Relaxed structures from a DFT study of Al on As's site in AlAs (F-43m)

They can include metastable forms and reference structures, such as a clean host or a free molecule. Learned potentials proposed many of the starting structures, and made any amorphous part.

A periodic cell (Al109As107, net moment 2 μB), relaxed in HSE06:
216
Lattice="0 0 17.0359 0 17.0361 0 -17.0361 0 0" pbc="T T T"
Al -17.028 0.008 0.003
Al -11.364 0.005 -0.001
Al -5.696 0.018 0.007
Al -14.195 2.84 -0.001
Al -8.523 2.846 -0.001
Al -2.841 2.84 0.001
Al -17.03 5.671 -0.001
Al -11.358 5.677 -0.001
Al -5.677 5.677 0.001
Al -14.188 8.512 -0.001
Al -8.526 8.51 0.003
Al -2.821 8.496 0.003
Al -17.014 11.339 0.003
Al -11.358 11.359 0.001
Al -14.195 14.195 0.001
Al -8.536 14.215 0.007
As -15.611 1.424 1.424
As -4.263 1.425 1.421
As -9.968 1.45 1.414
As -12.777 4.259 1.416
As -7.1 4.261 1.42
As -1.418 4.257 1.42
As -15.586 7.069 1.414
As -9.942 7.094 1.424
As -4.255 7.093 1.42
As -12.775 9.936 1.42
As -7.113 9.923 1.446
As -1.334 9.852 1.403
As -15.61 12.773 1.42
As -9.943 12.781 1.421
As -12.779 15.618 1.42
As -1.405 15.631 1.446
As -7.184 15.702 1.409
Al -4.266 12.785 1.505
Al -14.197 -0.001 2.843
Al -5.684 2.842 2.844
Al -0.001 2.839 2.843
Al -11.371 2.853 2.845
Al -14.184 5.666 2.845
Al -8.517 5.679 2.843
Al -2.834 5.675 2.844
Al -16.987 8.469 2.849
Al -11.357 8.519 2.843
Al -2.739 11.258 2.807
Al -14.193 11.353 2.844
Al -11.36 14.202 2.844
Al -5.779 14.297 2.818
Al -2.859 0.004 2.853
Al -8.568 0.05 2.851
Al -5.66 8.513 2.851
Al -8.522 11.378 2.853
Al -17.031 14.178 2.851
As -12.781 1.422 4.263
As -7.106 1.43 4.267
As -1.422 1.42 4.26
As -15.615 4.256 4.263
As -9.94 4.263 4.263
As -4.259 4.259 4.262
As -12.774 7.097 4.263
As -7.096 7.098 4.26
As -1.413 7.09 4.265
As -15.607 9.931 4.265
As -9.938 9.94 4.26
As -4.238 9.926 4.264
As -12.777 12.777 4.262
As -7.117 12.801 4.271
As -1.408 12.756 4.264
As -15.616 15.614 4.26
As -9.948 15.625 4.267
As -4.283 15.635 4.271
Al -11.365 0.003 5.686
Al -5.683 0.016 5.693
Al -14.199 2.837 5.684
Al -8.521 2.847 5.686
Al -2.84 2.84 5.682
Al -17.034 5.672 5.685
Al -11.355 5.682 5.684
Al -5.678 5.678 5.682
Al -14.19 8.516 5.685
Al -8.514 8.522 5.678
Al -2.836 8.506 5.689
Al -17.024 11.354 5.689
Al -11.358 11.358 5.682
Al -5.67 11.369 5.655
Al -14.196 14.196 5.682
Al -8.534 14.201 5.693
Al -2.851 14.188 5.655
Al -0.004 17.032 5.678
As -15.62 1.416 7.099
As -9.941 1.423 7.102
As -4.261 1.431 7.109
As -12.777 4.259 7.1
As -7.099 4.263 7.104
As -1.419 4.255 7.103
As -15.614 7.096 7.101
As -9.934 7.102 7.099
As -4.257 7.09 7.107
As -12.773 9.937 7.103
As -7.089 9.947 7.085
As -1.416 9.934 7.101
As -15.608 12.775 7.107
As -9.949 12.779 7.11
As -4.259 12.777 7.093
As -12.781 15.618 7.104
As -7.104 15.622 7.103
As -1.429 15.607 7.085
Al -14.202 0 8.521
Al -8.521 0.003 8.522
Al -11.359 2.841 8.521
Al -5.681 2.845 8.525
Al 0 2.835 8.52
Al -14.195 5.677 8.52
Al -8.518 5.684 8.521
Al -2.837 5.674 8.523
Al -17.034 8.516 8.52
Al -11.353 8.518 8.52
Al -5.678 8.523 8.511
Al -14.192 11.356 8.523
Al -8.513 11.358 8.511
Al -2.839 11.357 8.512
Al -11.363 14.199 8.525
Al -5.679 14.198 8.512
Al -0.005 14.196 8.511
Al -2.84 17.032 8.511
As -12.78 1.42 9.938
As -7.101 1.422 9.94
As -1.421 1.413 9.935
As -15.616 4.256 9.938
As -9.938 4.262 9.938
As -4.259 4.259 9.941
As -12.774 7.098 9.938
As -7.096 7.105 9.935
As -1.417 7.096 9.939
As -15.614 9.935 9.939
As -9.931 9.939 9.935
As -4.258 9.938 9.935
As -12.777 12.777 9.941
As -7.097 12.778 9.935
As -1.42 12.776 9.935
As -15.623 15.615 9.935
As -9.94 15.619 9.94
As -4.26 15.616 9.935
Al -11.36 0.002 11.358
Al -5.68 0 11.354
Al -14.198 2.838 11.358
Al -8.52 2.842 11.358
Al -2.838 2.837 11.352
Al -17.034 5.676 11.357
Al -11.356 5.68 11.358
Al -5.68 5.68 11.351
Al -14.194 8.516 11.357
Al -8.515 8.521 11.357
Al -2.838 8.517 11.353
Al -11.355 11.356 11.352
Al -5.679 11.357 11.353
Al 0.001 11.356 11.353
Al -14.198 14.198 11.351
Al -8.518 14.198 11.354
Al -2.838 14.197 11.353
Al -0.003 17.033 11.357
As -15.619 1.417 12.775
As -9.94 1.422 12.776
As -4.263 1.425 12.771
As -12.777 4.259 12.776
As -7.1 4.265 12.773
As -1.418 4.252 12.773
As -15.613 7.095 12.775
As -9.935 7.101 12.775
As -4.254 7.091 12.769
As -12.77 9.936 12.772
As -7.095 9.94 12.78
As -1.416 9.934 12.774
As -15.609 12.772 12.769
As -9.943 12.781 12.771
As -4.259 12.777 12.773
As -12.783 15.618 12.773
As -7.1 15.618 12.776
As -1.422 15.614 12.78
Al -14.2 0 14.195
Al -8.521 0.003 14.195
Al -2.841 0.011 14.188
Al -11.358 2.84 14.196
Al -5.681 2.846 14.191
Al 0 2.835 14.195
Al -14.195 5.677 14.195
Al -8.518 5.682 14.195
Al -2.836 5.67 14.19
Al -17.032 8.514 14.194
Al -11.353 8.518 14.195
Al -5.677 8.503 14.184
Al -14.188 11.355 14.19
Al -8.529 11.359 14.188
Al -2.838 11.356 14.185
Al -17.021 14.195 14.184
Al -11.364 14.199 14.191
Al -5.678 14.196 14.188
As -12.781 1.421 15.612
As -7.103 1.431 15.608
As -1.421 1.418 15.619
As -15.615 4.254 15.612
As -9.938 4.263 15.612
As -4.259 4.259 15.614
As -12.772 7.097 15.612
As -7.097 7.1 15.619
As -1.413 7.084 15.606
As -15.602 9.931 15.606
As -9.936 9.939 15.619
As -4.238 9.912 15.601
As -12.777 12.777 15.614
As -7.117 12.795 15.608
As -1.394 12.756 15.601
As -15.618 15.615 15.619
As -9.949 15.622 15.608
As -4.277 15.635 15.608
Al -5.758 11.267 16.953
Al -2.749 14.276 16.953

A periodic cell (Al109As107, charge -1, net moment 1 μB), relaxed in HSE06:
216
Lattice="0 0 17.0359 0 17.0361 0 -17.0361 0 0" pbc="T T T"
Al -11.361 0.002 0
Al -14.203 2.833 0.003
Al -8.52 2.843 0
Al -2.844 2.832 0.003
Al -17.033 5.675 0
Al -11.351 5.685 0.003
Al -5.673 5.686 0.003
Al -14.193 8.516 0
Al -8.487 8.549 0.015
Al -2.822 8.526 0.008
Al -0.009 11.34 0.008
Al -11.35 11.363 0.003
Al -14.204 14.192 0.003
Al -8.509 14.214 0.008
Al -5.696 17.028 0.008
Al -0.031 17.005 0.015
As -15.629 1.407 1.414
As -9.961 1.443 1.417
As -4.264 1.412 1.42
As -12.777 4.259 1.414
As -7.097 4.262 1.419
As -1.421 4.256 1.419
As -15.593 7.075 1.418
As -9.925 7.111 1.414
As -4.254 7.106 1.42
As -12.774 9.939 1.419
As -1.373 9.891 1.44
As -7.041 9.994 1.393
As -15.624 12.772 1.419
As -9.93 12.782 1.42
As -12.78 15.615 1.419
As -1.477 15.559 1.393
As -7.144 15.663 1.44
Al -4.259 12.777 1.538
Al -8.548 0.03 2.84
Al -5.681 2.835 2.839
Al -0.004 2.831 2.839
Al -11.368 2.85 2.841
Al -14.185 5.668 2.841
Al -8.513 5.687 2.838
Al -2.837 5.683 2.839
Al -17.006 8.488 2.84
Al -11.349 8.523 2.838
Al -5.658 8.551 2.837
Al -14.201 11.355 2.839
Al -8.485 11.378 2.837
Al -11.353 14.199 2.839
Al -0.033 14.176 2.837
Al -14.205 17.031 2.838
Al -2.859 17.003 2.837
Al -2.798 11.313 2.876
Al -5.72 14.241 2.876
As -1.428 1.406 4.246
As -7.09 7.112 4.246
As -9.924 9.946 4.246
As -15.63 15.608 4.246
As -12.784 1.421 4.256
As -7.106 1.427 4.266
As -15.615 4.252 4.256
As -9.939 4.266 4.256
As -4.259 4.259 4.256
As -12.77 7.097 4.256
As -1.412 7.091 4.266
As -15.609 9.93 4.266
As -4.237 9.9 4.309
As -12.777 12.777 4.256
As -7.134 12.8 4.307
As -1.384 12.754 4.307
As -9.945 15.624 4.266
As -4.281 15.654 4.309
Al -11.365 0.003 5.678
Al -5.68 0.027 5.708
Al -14.199 2.836 5.679
Al -8.521 2.847 5.678
Al -2.839 2.833 5.671
Al -17.033 5.671 5.678
Al -11.354 5.681 5.679
Al -5.678 5.685 5.671
Al -14.189 8.515 5.678
Al -8.511 8.524 5.672
Al -2.838 8.491 5.708
Al -17.01 11.356 5.707
Al -11.35 11.358 5.671
Al -5.675 11.361 5.665
Al -14.204 14.196 5.671
Al -8.544 14.198 5.707
Al -2.843 14.193 5.665
Al -0.006 17.03 5.672
As -15.62 1.415 7.094
As -9.943 1.425 7.096
As -4.258 1.443 7.12
As -1.417 4.25 7.095
As -12.777 4.259 7.096
As -7.101 4.268 7.095
As -15.611 7.093 7.096
As -9.933 7.102 7.094
As -4.259 7.075 7.12
As -12.768 9.935 7.094
As -7.096 9.94 7.098
As -1.41 9.928 7.108
As -15.593 12.777 7.119
As -9.961 12.777 7.119
As -4.259 12.777 7.098
As -12.786 15.619 7.095
As -7.108 15.626 7.108
As -1.422 15.614 7.098
Al -14.202 0 8.516
Al -8.525 0.007 8.52
Al -2.838 0.001 8.516
Al -11.359 2.841 8.518
Al 0.001 2.834 8.516
Al -5.682 2.856 8.523
Al -14.195 5.677 8.518
Al -8.518 5.684 8.516
Al -2.836 5.662 8.523
Al -17.029 8.511 8.52
Al -11.352 8.518 8.516
Al -5.68 8.517 8.516
Al -14.18 11.354 8.522
Al -8.519 11.356 8.516
Al -2.838 11.356 8.512
Al -11.374 14.2 8.522
Al -5.68 14.198 8.512
Al 0.002 14.198 8.516
As -12.781 1.421 9.936
As -7.105 1.432 9.934
As -1.418 1.419 9.939
As -15.615 4.255 9.936
As -9.939 4.263 9.936
As -4.259 4.259 9.943
As -12.773 7.097 9.936
As -7.1 7.099 9.939
As -1.412 7.086 9.934
As -15.603 9.931 9.934
As -9.937 9.936 9.939
As -4.258 9.935 9.934
As -12.777 12.777 9.943
As -7.101 12.778 9.934
As -1.417 12.776 9.934
As -15.617 15.618 9.939
As -9.95 15.623 9.934
As -4.26 15.619 9.934
Al -5.682 0.009 11.345
Al -2.835 8.509 11.345
Al -17.026 11.354 11.345
Al -8.527 14.201 11.345
Al -11.363 0.003 11.361
Al -0.001 -0.001 11.358
Al -14.198 2.838 11.359
Al -8.521 2.845 11.361
Al -2.838 2.843 11.353
Al -17.032 5.673 11.361
Al -11.356 5.68 11.359
Al -5.68 5.675 11.354
Al -14.191 8.515 11.361
Al -8.517 8.519 11.358
Al -11.361 11.356 11.354
Al -5.678 11.358 11.353
Al -14.193 14.198 11.354
Al -2.84 14.196 11.353
As -15.618 1.418 12.779
As -9.943 1.425 12.777
As -4.265 1.435 12.761
As -12.777 4.259 12.776
As -7.102 4.265 12.78
As -1.416 4.253 12.78
As -15.611 7.093 12.777
As -9.936 7.1 12.779
As -4.253 7.083 12.761
As -12.771 9.934 12.78
As -7.098 9.938 12.775
As -1.405 9.924 12.753
As -15.601 12.771 12.762
As -9.952 12.783 12.762
As -4.259 12.777 12.771
As -12.782 15.62 12.78
As -7.112 15.63 12.753
As -1.42 15.616 12.774
Al -8.522 0.004 14.195
Al -2.847 0.016 14.176
Al -11.36 2.842 14.2
Al -5.682 2.842 14.197
Al -0.002 2.832 14.203
Al -14.194 5.676 14.2
Al -8.516 5.686 14.203
Al -2.836 5.676 14.197
Al -17.032 8.514 14.195
Al -11.35 8.52 14.203
Al -5.67 8.502 14.176
Al -2.824 11.342 14.17
Al -14.194 11.354 14.197
Al -8.533 11.366 14.177
Al -17.02 14.188 14.176
Al -11.36 14.2 14.197
Al -5.694 14.212 14.17
Al -14.204 17.034 14.203
As -12.781 1.42 15.616
As -7.102 1.424 15.615
As -1.424 1.411 15.619
As -15.615 4.254 15.616
As -9.938 4.264 15.615
As -4.259 4.259 15.617
As -12.772 7.098 15.616
As -7.094 7.107 15.619
As -1.415 7.094 15.615
As -15.613 9.934 15.615
As -9.929 9.942 15.619
As -4.233 9.902 15.567
As -12.777 12.777 15.617
As -7.132 12.802 15.568
As -1.386 12.753 15.568
As -15.625 15.612 15.619
As -9.941 15.62 15.615
As -4.284 15.652 15.567
Al -5.624 11.41 16.91
Al -2.895 14.144 16.91

A periodic cell (Al109As107, charge -2), relaxed in HSE06:
216
Lattice="0 0 17.0359 0 17.0361 0 -17.0361 0 0" pbc="T T T"
Al -5.678 0.002 0.001
Al 0.001 0 0.027
Al -8.519 2.838 0.001
Al -2.835 2.835 0.004
Al -11.359 5.678 0.001
Al -5.677 5.677 -0.001
Al -0.002 5.678 0.001
Al -14.195 8.519 0.001
Al -8.519 8.519 -0.001
Al -2.838 8.519 0.001
Al -11.361 11.361 0.004
Al -5.678 11.359 0.001
Al -14.197 14.197 0.027
Al -8.519 14.195 0.001
As -9.937 1.424 1.415
As -4.258 1.417 1.422
As -15.598 1.45 1.389
As -12.773 4.26 1.415
As -7.098 4.26 1.417
As -1.417 4.258 1.422
As -15.616 7.098 1.421
As -9.936 7.099 1.417
As -4.26 7.098 1.417
As -12.78 9.939 1.422
As -7.099 9.936 1.417
As -1.424 9.937 1.415
As -15.635 12.746 1.389
As -9.939 12.78 1.422
As -4.26 12.773 1.415
As -12.746 15.635 1.389
As -7.098 15.616 1.421
As -1.45 15.598 1.389
Al -2.812 -0.001 2.84
Al -5.678 2.838 2.837
Al 0.001 2.812 2.84
Al -14.199 5.669 2.841
Al -8.511 5.686 2.838
Al -2.838 5.678 2.837
Al -17.034 8.527 2.841
Al -11.359 8.519 2.837
Al -5.686 8.511 2.838
Al -14.198 11.385 2.84
Al -8.519 11.358 2.837
Al -17.027 14.205 2.847
Al -11.385 14.198 2.84
Al -5.67 14.199 2.841
Al -14.205 17.027 2.847
Al -8.527 17.034 2.841
Al -11.341 2.856 2.852
Al -2.855 11.341 2.852
As -12.747 1.45 4.24
As -1.45 12.747 4.24
As -7.098 1.418 4.259
As -1.45 1.45 4.277
As -15.616 4.249 4.259
As -9.918 4.279 4.26
As -4.278 4.278 4.257
As -12.778 7.098 4.258
As -7.098 7.098 4.259
As -1.418 7.098 4.259
As -15.616 9.947 4.259
As -9.918 9.918 4.257
As -4.279 9.918 4.26
As -12.746 12.746 4.277
As -7.098 12.778 4.258
Al -15.616 15.616 4.259
As -9.947 15.616 4.259
As -4.249 15.616 4.259
Al -11.385 -0.001 5.678
Al -14.197 2.811 5.678
Al -8.519 2.838 5.68
Al -2.855 2.855 5.666
Al -17.034 5.67 5.676
Al -11.358 5.678 5.68
Al -5.686 5.685 5.679
Al -14.199 8.526 5.676
Al -8.511 8.511 5.679
Al -2.838 8.519 5.68
Al -11.341 11.341 5.666
Al -5.678 11.358 5.68
Al 0.001 11.385 5.678
Al -14.205 14.204 5.671
Al -8.527 14.199 5.676
Al -2.811 14.197 5.677
Al -17.028 17.028 5.67
Al -5.67 17.034 5.676
As -9.939 1.417 7.095
As -4.26 1.423 7.102
As -15.635 1.45 7.129
As -12.78 4.258 7.095
As -7.099 4.26 7.101
As -1.423 4.26 7.102
As -15.616 7.098 7.097
As -9.936 7.098 7.101
As -4.26 7.099 7.101
As -12.773 9.936 7.102
As -7.098 9.936 7.101
As -1.417 9.939 7.095
As -15.598 12.746 7.129
As -9.936 12.773 7.102
As -4.258 12.78 7.095
As -12.747 15.598 7.129
As -7.098 15.616 7.097
As -1.45 15.635 7.129
Al -14.198 -0.001 8.49
Al -8.519 0.002 8.516
Al -11.361 2.836 8.514
Al -5.678 2.838 8.516
Al -17.024 2.856 8.534
Al -14.195 5.677 8.516
Al -8.519 5.677 8.518
Al -2.838 5.678 8.516
Al -11.359 8.519 8.516
Al -5.677 8.519 8.518
Al -0.002 8.519 8.516
Al -14.209 11.341 8.534
Al -8.519 11.359 8.516
Al -2.836 11.361 8.514
Al -11.341 14.209 8.534
Al -5.677 14.195 8.516
Al 0.001 14.198 8.49
Al -2.856 17.023 8.534
As -12.78 1.417 9.936
As -7.099 1.422 9.939
As -1.424 1.424 9.938
As -9.938 4.258 9.936
As -4.259 4.259 9.938
As -12.774 7.098 9.938
As -7.098 7.098 9.938
As -1.422 7.099 9.938
As -9.937 9.937 9.938
As -4.258 9.938 9.936
As -12.773 12.773 9.938
As -7.098 12.774 9.938
As -1.417 12.78 9.936
As -15.616 15.616 9.928
As -15.615 4.279 9.957
As -15.618 9.918 9.957
As -9.918 15.618 9.957
As -4.279 15.615 9.957
Al -14.199 14.199 11.348
Al -17.034 17.034 11.348
Al -11.359 0.002 11.356
Al -5.686 0.001 11.364
Al -14.195 2.838 11.356
Al -8.519 2.84 11.355
Al -2.838 2.838 11.356
Al -11.357 5.677 11.355
Al -5.678 5.678 11.356
Al -0.001 5.686 11.364
Al -14.195 8.511 11.364
Al -8.519 8.519 11.356
Al -2.84 8.519 11.355
Al -11.359 11.359 11.356
Al -5.677 11.357 11.355
Al -0.002 11.359 11.356
Al -8.511 14.195 11.364
Al -2.838 14.195 11.356
As -15.616 1.418 12.777
As -9.936 1.422 12.776
As -4.261 1.422 12.777
As -12.774 4.26 12.776
As -7.098 4.259 12.777
As -1.422 4.261 12.777
As -15.616 7.098 12.777
As -9.937 7.098 12.777
As -4.26 7.098 12.777
As -12.774 9.936 12.777
As -7.098 9.937 12.777
As -1.422 9.936 12.776
As -15.616 12.778 12.777
As -9.936 12.774 12.777
As -4.26 12.774 12.776
As -12.778 15.616 12.777
As -7.098 15.616 12.777
As -1.418 15.616 12.777
Al -8.511 0.001 14.189
Al -2.838 0.001 14.197
Al -11.359 2.838 14.197
Al -5.677 2.84 14.198
Al -0.002 2.838 14.197
Al -14.195 5.685 14.189
Al -8.519 5.678 14.197
Al -2.84 5.677 14.198
Al -11.357 8.519 14.198
Al -5.678 8.519 14.197
Al -0.001 8.511 14.189
Al -14.195 11.358 14.197
Al -8.519 11.357 14.198
Al -2.838 11.359 14.197
Al -17.034 14.199 14.205
Al -11.358 14.195 14.197
Al -5.686 14.195 14.189
Al -14.199 17.034 14.205
As -12.773 1.423 15.615
As -7.098 1.422 15.614
As -1.417 1.417 15.617
As -15.618 4.279 15.596
As -9.937 4.26 15.615
As -4.258 4.258 15.617
As -12.774 7.098 15.614
As -7.098 7.098 15.615
As -1.422 7.098 15.614
As -15.615 9.918 15.596
As -9.939 9.939 15.617
As -4.26 9.937 15.616
As -12.78 12.78 15.617
As -7.098 12.774 15.614
As -1.424 12.773 15.615
As -15.616 15.616 15.626
As -9.918 15.615 15.596
As -4.279 15.618 15.596
Al -14.209 2.855 17.019
Al -17.024 11.341 17.019
Al -2.855 14.209 17.019
Al -11.341 17.024 17.019
